Compound & Symmetry & System & Method & Remark & Result \\
\hline
tetragonal BaAl$_2$HfO$_6$ & P4/mmm, #123 & - & MACE-MPA-0+D3(BJ) (machine-learned potential) & - & K$_0$ 186 GPa \\
Pt2GeSi & Pmc21 & +3% biaxial strain in the (001) plane & PW91 & - & density of states N(E) averaged over approximately E$_F$ ± 0.2 eV 0.299 states/eV per atom \\
trigonal SbGa$_2$As$_3$ & P3m1, #156 & - & PET-OMAD-S (machine-learned potential) & doubtful: the cell is unstable against strain in DFT & c$_{11}$ 78.86 GPa; c$_{12}$ 34.26 GPa; c$_{13}$ 22.21 GPa; c$_{33}$ 77.84 GPa; c$_{44}$ -35.55 GPa \\
SnPbSSe & - & sheet, +2.25% biaxial strain in its plane & HSE06@PBE & doubtful & CBM depth below vacuum 2.76 eV \\
tetragonal Nb$_2$Se$_5$ & I4/mmm, #139 & under an applied pressure of 3 GPa & GFN1-xTB (tight binding) & doubtful: it relaxed to a cell whose proportions differ from the given one's by over 8% & density of states N(E) averaged over approximately E$_F$ ± 0.2 eV 0.850 states/eV per atom \\
monoclinic RuCo$_2$Cu & Cm, #8 & (100) biaxial strain, ε = +1.5% & DFT-PBE & - & a-axis lattice constant 8.530 Å; lattice parameter b 2.587 Å; cell parameter along the c axis 4.535 Å; volumetric mass density 9.552 g/cm^3; mean nearest-neighbour (NN) spacing 2.521 Å \\
trigonal Sn$_5$S$_8$Se$_2$ & P$\bar{3}$m1, #164 & P$\bar{3}$m1 ordered phase, 20% dissimilar pairs & PBE+D3(BJ) & - & mean atomic volume 23.0 Å³ per atom \\
orthorhombic FeCoB & Fmmm, #69 & under +4.5% shear between [010] and [100] & DFT-PBEsol & - & mean nearest-neighbour (NN) spacing 2.089 Å; smallest first-neighbour distance of iron 2.130 Å; longest Fe–X distance (X = first-shell neighbor) 2.690 Å \\
tetragonal Li$_4$SrSe$_2$I$_2$ & P4/mmm, #123 & under uniaxial strain of +2% in the [110] direction & DFT-PBE & - & directional harmonic mean hole mass ⟨1/m$_h$*⟩⁻¹ 0.695 m_e \\
monoclinic Ge$_2$SiN$_4$ & Cc, #9 & (001) biaxial strain, ε = -0.5% & PET-OMat-S (machine-learned potential) & - & strain energy per atom 0.744 meV per atom; mean in-plane stress (negative in compression) -2.198 GPa \\
monoclinic AgBiCl$_4$ & C2/m, #12 & - & PET-MAD-S 1.6+D3(BJ) (machine-learned potential) & - & mean atomic volume 27.2 Å³ per atom \\
pyrochlore-type In$_2$Si$_2$O$_7$ & - & under an applied pressure of 6 GPa & DFT-PBEsol & - & theoretical min. direct gap 2.604 eV \\
hexagonal AlN & P$\bar{6}$m2, #187 & - & DFT-PBEsol & - & total energy per atom referenced to the wurtzite (B4) structure 768.1 meV per atom \\
rhombohedral InSbNi$_2$O$_6$ & R3, #146 & (0001) biaxial strain, ε = -3% & PBE+U & - & theoretical energy gap 1.26 eV \\
tetragonal TaMoCo$_6$ & P4/mmm, #123 & - & SevenNet-0 (machine-learned potential) & - & formation enthalpy -0.14 eV per atom \\
ScVSiGe & Pmc21 & - & WC & - & density of states N(E) averaged over approximately E$_F$ ± 0.2 eV 0.403 states/eV per atom \\